Re (P6₃/mmc, #194), freestanding 0.89 nm thick membrane with (0001) surface orientation, made, 4 atomic layers thick, [11̄00] transport direction, T = 300 K / PBEsol on rescaled r²SCAN geometries (remark: not checked against measurements) / G_ball/W 13.2 G₀/nm / Sharvin conductance per unit area 1.15 ×10¹⁵ S/m² / bulk-normalized ballistic conductance per area 0.992 / electrical conductivity normalized to the bulk value for the same constant relaxation time 1.23
tantalum carbide TaC (Fm3̄m, #225), freestanding 1.93 nm thick membrane with (111) surface orientation, made, 15-atomic-layer slab, Ta termination on both surfaces, 300 K, current ∥ [101̄] / PBEsol on rescaled r²SCAN geometries (remark: not checked against measurements) / G_ball/W 14.6 G₀/nm / Sharvin conductance per unit area 0.589 ×10¹⁵ S/m² / bulk-normalized ballistic conductance per area 0.544 / electrical conductivity normalized to the bulk value for the same constant relaxation time 0.274
PtAl₂ intermetallic (Fm3̄m, #225), freestanding 1.46 nm thick membrane with (110) surface orientation, made, 7 atomic layers thick, [11̄0] transport direction, T = 300 K / PBEsol + non-self-consistent spin-orbit coupling on rescaled r²SCAN geometries (remark: not checked against measurements) / conductance per unit width in the ballistic limit (Fermi energy shifted by -0.2 eV) 10.8 G₀/nm / conductance per unit width in the ballistic limit (Fermi energy shifted by -0.1 eV) 11.5 G₀/nm / conductance per unit width in the ballistic limit (Fermi energy shifted by +0.1 eV) 11.4 G₀/nm / conductance per unit width in the ballistic limit (Fermi energy shifted by +0.2 eV) 11.8 G₀/nm
hafnium silicide HfSi₂ (Cmcm, #63), freestanding 0.73 nm thick membrane with (001) surface orientation, made, 4 atomic layers thick, [11̄0] transport direction, T = 300 K / PBEsol on rescaled r²SCAN geometries (remark: not checked against measurements) / conductance per unit width in the ballistic limit (Fermi energy shifted by -0.2 eV) 4.64 G₀/nm / conductance per unit width in the ballistic limit (Fermi energy shifted by -0.1 eV) 4.95 G₀/nm / conductance per unit width in the ballistic limit (Fermi energy shifted by +0.1 eV) 4.38 G₀/nm / conductance per unit width in the ballistic limit (Fermi energy shifted by +0.2 eV) 4.02 G₀/nm